SevenNet-0 (machine-learned potential) run on TiCr2SiC4 (P3m1) (remark: doubtful: it relaxed to a cell whose proportions differ from the given one's by over 8%; without LO-TO splitting) finished: top optical phonon = 851 cm-1
PBEsol run on Mg₃YCa₂ (P4/mmm, No. 123) finished: elastic constant C33 = 37.50 GPa, elastic constant C44 = 31.03 GPa, Drude plasma energy (mean over directions) = 3.703 eV, Drude plasma energy (in the basal plane) = 3.832 eV, resistivity times mean free path, ρλ (mean over directions) = 14.52 10⁻¹⁶ Ω m², resistivity times mean free path, ρλ (in the basal plane) = 13.86 10⁻¹⁶ Ω m²
rVV10 run on BiMgSbF₁₂ (P1, No. 1), -1.5% biaxial strain in the (001) plane finished: calculated smallest direct gap = 2.378 eV
r2SCAN+D3(BJ) run on TaLi₃Se₂Te₂ (Cmm2, No. 35), +1.5% uniaxial strain along [010] finished: lowest optical phonon at the zone centre (negative if imaginary) = 38.87 cm⁻¹, mean electronic relative permittivity = 3.844, long-wavelength refractive index (mean over directions) = 1.961
r2SCAN+rVV10 run on 1T-manganese diselenide, +0.75% biaxial strain in the (0001) plane finished: lowest optical phonon at the zone centre (negative if imaginary) = 138.9 cm⁻¹
PET-OMat-S (machine-learned potential) run on Cu3Au-type Ni₃Pt, +1% biaxial strain in the (001) plane finished: volume = 12 Å³/atom
HISS run on Ga4SiO8 (C2/m), +3% biaxial strain in the (001) plane finished: calculated band gap = 5.3 eV
HSEsol run on ordered Cu₂ZnSnSe₃.₅S₀.₅ (P1, No. 1), at 1.5 GPa finished: calculated smallest direct gap = 0.717 eV
optPBE-vdW run on ordered CoPSe₀.₅S₀.₅ (P2₁, No. 4) (remark: doubtful) finished: hole mass (harmonic mean over directions) = 0.476 m_e
HSE06+BSE run on ordered LiGaSe₁.₅Te₀.₅ (C2, No. 5) finished: refractive index at 589 nm with excitons = 2.838
PET-OMAD-S (machine-learned potential) run on Pd₂PtAg (P4/mmm, No. 123) finished: shear modulus (Hill average) = 56.53 GPa, Young's modulus (Hill average) = 153.9 GPa, elastic constant C11 = 231.2 GPa, elastic constant C12 = 152.2 GPa, elastic constant C13 = 168.7 GPa, elastic constant C33 = 228.8 GPa
PBEsol run on B33 NiHf (Cmcm, No. 63) (remark: without LO-TO splitting) finished: top optical phonon = 227 cm-1
PET-OMat-S (machine-learned potential) run on ordered CaZnS₁.₅Se₀.₅ (Pm, No. 6) finished: energy of formation = -1.3 eV/atom
PBEsol run on AgLiNaSb (F-43m, No. 216) finished: energy of formation = -0.4 eV/atom
mBEEF run on Mo₃AsP₂ (P-6m2, No. 187), on the lattice of Ta3AsP2 finished: density of states within about 0.2 eV of the Fermi level = 0.432 states/eV per atom
HSE06 run on TaAgCs₂Se₄ (Fddd, No. 70), +2% uniaxial strain along [010] finished: calculated band gap = 3.0 eV
SevenNet-l3i5 (machine-learned potential) run on ZrBaSe₂ (P6₃/mmc, No. 194) (remark: without LO-TO splitting) finished: top optical phonon = 216 cm-1
r2SCAN+D3(BJ) run on Sb4Se4BrCl3 (P3m1), -1.2% uniaxial strain along [1-100] finished: volume = 29 Å³/atom
PBEsol run on V₂BC (Amm2, No. 38) finished: volume = 8 Å³/atom
HISS+SOC run on Al₂AgV (P4/mmm, No. 123) finished: calculated band gap = 0.0 eV
PET-OMat-S (machine-learned potential) run on ZrC₂ (P6/mmm, No. 191) finished: energy of formation = 0.7 eV/atom
PBEsol run on CuIr3 (Cmmm) finished: density of states within about 0.4 eV of the Fermi level = 1.305 states/eV per atom, shear modulus (Hill average) = 142.8 GPa, Young's modulus (Hill average) = 373.7 GPa, highest zone-centre vibration of the computed cell = 220.3 cm⁻¹, Poisson's ratio (Hill average) = 0.308, longitudinal speed of sound in a polycrystal = 5.129 km/s
MACE-MPA-0 (machine-learned potential) run on GaRh₂Mn (Fm-3m, No. 225), +1.5% uniaxial strain along [001] (remark: without LO-TO splitting) finished: top optical phonon = 207 cm-1
Stillinger-Weber (force field) run on ZnCd4S2Se3 (R3m), +2% biaxial strain in the (0001) plane finished: energy relative to the unstrained cell = 8.058 meV/atom, mean in-plane stress, positive in tension = 2.487 GPa
PBEsol run on RbClF (I4/mmm, No. 139) finished: static permittivity = 8
r2SCAN run on PbGeTe₄ (I422, No. 97), +1% biaxial strain in the (001) plane finished: strain normal to the (001) plane = -0.890 %
HSE06 run on CoAuNa₂O₄ (Cm, No. 8), +1.5% biaxial strain in the (100) plane, other dimensions held finished: calculated band gap = 3.7 eV
WC run on InNb₄SiC₂ (P-6m2, No. 187) (remark: doubtful: it includes the strain energy of another functional's geometry) finished: energy of formation = -0.6 eV/atom
r2SCAN+D3(BJ) run on rock salt cesium bromide finished: calculated band gap = 4.9 eV; vs observed: CsBr (Pm-3m): band gap 7.3 eV
TASK run on ScAsSe₃ (P2₁/m, No. 11) (remark: doubtful) finished: mean electron mass = 0.37 m_e
HSE06 run on GaMg₃Ba₂ (R-3m, No. 166) finished: calculated band gap = 0.0 eV
SevenNet-l3i5 (machine-learned potential) run on Mo₄RuNb (Cmm2, No. 35) finished: shear modulus (Hill average) = 51.18 GPa, Young's modulus (Hill average) = 143.6 GPa, Poisson's ratio (Hill average) = 0.403, longitudinal speed of sound in a polycrystal = 5.614 km/s, transverse speed of sound in a polycrystal = 2.261 km/s, elastic Debye temperature = 302.7 K